Simulation summary

When Re$_{3}$SnAs$_{6}$ (space group Cmce) is calculated with r2SCANh, the computed E$_{gap}$ is 1.38 eV.
When Sc$_{2}$BCl$_{2}$ (space group P$\bar{3}$m1) is calculated with r2SCAN+rVV10, the formation energy is -1.57 eV/atom.
We ran PBEsol on Pt$_{2}$CuAg (space group P$\bar{3}$m1) and found that its mean atomic volume is 14.5 Å³/atom.
When TaNF (space group Pmmn) is calculated with r2SCAN+rVV10, the smallest eigenvalue of the plasma frequency tensor is 0.72 eV, the solar absorptance α$_{s}$ (flat surface) is 54 %, the −Re(ε)/Im(ε) at a wavelength of 633 nm is 2.48 and the reflectivity R(λ = 633 nm) is 39 %.
When HgCdI$_{4}$ (cadmium tetraiodomercurate) (space group P$\bar{4}$m2) is calculated with r2SCAN, the CBM effective mass is 0.29 m_0.
When NaSnS2 (space group R-3m) is calculated with r2SCAN, the formation energy is -0.81 eV/atom.
When GeTeSe (space group I2$_{1}$2$_{1}$2$_{1}$) is calculated with r2SCAN+rVV10 with independent particles and r2SCAN+rVV10's gap, the ion-clamped dielectric constant within the independent-particle approximation (IPA) is 9.60 and the difference in optical absorption threshold between polarizations is 0.12 eV.
When ThSe$_{2}$ (thorium diselenide) (space group Amm2) is calculated with r2SCAN, the static dielectric constant ε$_{0}$ is 32.0.
When K$_{2}$Nb$_{2}$Si$_{3}$O$_{12}$ (space group P2$_{1}$3) is calculated with PBEsol, the static dielectric constant ε$_{0}$ is 17.7.
We ran r2SCAN+D4 on SbOBr (antimony oxybromide) (space group Pnma) and found that its interchain binding energy is 185 meV/Å and its interchain binding energy without dispersion correction is 103 meV/Å.
We ran an optimally tuned hybrid (PBE-based, with a spin-orbit correction) on CsAsSe2 (space group Cm) and found that its computed E$_{g}$^dir − E$_{g}$ (optimally tuned hybrid) is 0.31 eV.
We ran r2SCAN+rVV10 on InSeCl (indium selenide chloride) (space group P2$_{1}$/m) and found that its electron density-of-states effective mass is 0.96 m_0, its electron effective mass in the lightest direction is 0.43 m_0, its largest principal value of the conduction-band effective mass tensor is 0.59 m_0, its vertical energy gap from the conduction band edge to the next band up is 0.00 eV, its valence-band DOS effective mass is 1.41 m_0 and its minimum eigenvalue of the hole effective-mass tensor is 0.33 m_0.
We ran r2SCAN on Nb2Sb3O8(BO3) (space group P-1) and found that its computed Kane parameter E$_{p}$ for the transition across the lowest direct bandgap is 0.00 eV.
When RbBrF6 (space group R-3) is calculated with r2SCAN, the mean atomic volume is 16.0 Å³/atom.
When LaMgRh$_{2}$ (space group Fm$\bar{3}$m) is calculated with r2SCAN, the D$_{calc}$ is 8.07 g/cc, the formation energy with respect to competing phases is 101 meV per atom, the cohesive energy is 4.67 eV/atom and the density of states at the Fermi level is 0.44 per eV per atom.
When Y$_{3}$CuGeO$_{7}$ (space group P6$_{3}$) is calculated with r2SCAN, the D$_{calc}$ is 5.84 g/cc and the cohesive energy is 6.23 eV/atom.